PBE0-D3(BJ)//ωB97X-D3(BJ) gives gaseous Ta(OH)4 (name: tetrahydroxotantalum) (remark: not checked against measurements) a vertical ionization energy of 6.88 eV, an adiabatic ionization energy of 5.18 eV, an adiabatic electron affinity of 0.55 eV and an anion vertical detachment energy of 1.24 eV.
r²SCAN-D4//ωB97X-D3(BJ) gives gaseous MoHCl4 (name: tetrachlorohydridomolybdenum) (remark: not checked against measurements) a vertical ionization energy of 8.53 eV, an adiabatic ionization energy (the cation is rearranged) of 8.28 eV, a vertical electron affinity of 2.60 eV, an adiabatic electron affinity of 3.29 eV and an anion vertical detachment energy of 3.58 eV.
PBE0-D3(BJ)//ωB97X-D3(BJ) gives gaseous Rh(Me-amd) (name: (N,N'-dimethylacetamidinato)rhodium) (remark: not checked against measurements; a ground state's spin is unsure) a vertical ionization energy of 6.28 eV, an adiabatic ionization energy of 6.14 eV, an adiabatic electron affinity of 0.43 eV and an anion vertical detachment energy of 0.59 eV.
r²SCAN-D4//ωB97X-D3(BJ) predicts that gaseous TiFCl (name: chlorofluorotitanium) has a vertical ionization energy of 8.12 eV.
PBE0-D3(BJ)//ωB97X-D3(BJ) predicts that gaseous InCpMe (name: (cyclopentadienyl)(methyl)indium) (remark: not checked against measurements) has a vertical ionization energy of 6.53 eV, an adiabatic ionization energy of 5.83 eV, a vertical electron affinity of 0.93 eV, an adiabatic electron affinity (the anion is rearranged) of 1.72 eV and an anion vertical detachment energy (the anion is rearranged) of 2.31 eV.
PBE0-D3(BJ)//ωB97X-D3(BJ) predicts that gaseous SiCl3(OiPr) (name: trichloro(isopropoxy)silane) (remark: not checked against measurements) has a vertical ionization energy of 10.55 eV, an adiabatic ionization energy of 9.92 eV, an adiabatic electron affinity of 0.44 eV and an anion vertical detachment energy of 2.61 eV.
PBE0-D3(BJ)//ωB97X-D3(BJ) gives gaseous IrF(NH2) (name: amidofluoroiridium) (remark: not checked against measurements; a ground state's spin is unsure) a vertical ionization energy of 9.00 eV, an adiabatic ionization energy of 8.98 eV, a vertical electron affinity of 1.51 eV and an adiabatic electron affinity of 1.83 eV.
B2GP-PLYP-D3(BJ)//ωB97X-D3(BJ) predicts that gaseous [TaF5]2 (name: tantalum pentafluoride dimer) (remark: not checked against measurements) has a vertical ionization energy of 15.13 eV, an adiabatic ionization energy of 13.21 eV, a vertical electron affinity of 1.25 eV, an adiabatic electron affinity of 1.92 eV and an anion vertical detachment energy of 3.06 eV.
B2GP-PLYP-D3(BJ)//ωB97X-D3(BJ) predicts that gaseous ZnPh (name: phenylzinc) (remark: not checked against measurements) has a vertical ionization energy of 7.18 eV, an adiabatic ionization energy of 7.06 eV, a vertical electron affinity of 0.99 eV, an adiabatic electron affinity of 1.13 eV and an anion vertical detachment energy of 1.28 eV.
B2GP-PLYP-D3(BJ)//ωB97X-D3(BJ) gives gaseous MoF5(SMe) (name: pentafluoro(methanethiolato)molybdenum) (remark: not checked against measurements) a vertical ionization energy of 10.60 eV, an adiabatic ionization energy of 9.68 eV, a vertical electron affinity of 2.85 eV, an adiabatic electron affinity of 3.67 eV and an anion vertical detachment energy of 4.65 eV.
PBE0-D3(BJ)//ωB97X-D3(BJ) gives gaseous MoOCl(NMe2) (name: chloro(dimethylamido)oxomolybdenum) (remark: not checked against measurements; a ground state's spin is unsure) a vertical ionization energy of 7.76 eV, an adiabatic ionization energy of 7.37 eV, a vertical electron affinity of 1.03 eV and an adiabatic electron affinity of 1.23 eV.
PBE0-D3(BJ)//ωB97X-D3(BJ) gives gaseous GeH3Et (name: ethylgermane) (remark: not checked against measurements) a vertical ionization energy of 10.36 eV and an adiabatic ionization energy of 9.28 eV.
B2GP-PLYP-D3(BJ)//ωB97X-D3(BJ) predicts that gaseous Ru(CO)3(N2) (name: tricarbonyl(dinitrogen)ruthenium) (remark: not checked against measurements) has a vertical ionization energy of 8.38 eV, an adiabatic ionization energy of 7.68 eV, a vertical electron affinity of 1.09 eV, an adiabatic electron affinity of 1.66 eV and an anion vertical detachment energy of 2.12 eV.
PBE0-D3(BJ)//ωB97X-D3(BJ) predicts that gaseous SnClBr3 (name: tribromochlorotin) (remark: not checked against measurements) has a vertical ionization energy of 10.59 eV, an adiabatic ionization energy of 10.21 eV, a vertical electron affinity of 1.64 eV, an adiabatic electron affinity of 2.64 eV and an anion vertical detachment energy of 3.53 eV.
PBE0-D3(BJ)//ωB97X-D3(BJ) gives gaseous C2F5CH=CH2 (name: 3,3,4,4,4-pentafluoro-1-butene) a vertical ionization energy of 11.15 eV and an adiabatic ionization energy of 10.71 eV.
CCSD(T)//ωB97X-D3(BJ) predicts that gaseous Ta(SH)2 (name: bis(sulfanyl)tantalum) (remark: not checked against measurements; a ground state's spin is unsure) has a vertical ionization energy of 7.51 eV, an adiabatic ionization energy (the cation is rearranged) of 6.08 eV, a vertical electron affinity of 1.22 eV, an adiabatic electron affinity of 1.37 eV and an anion vertical detachment energy of 1.64 eV.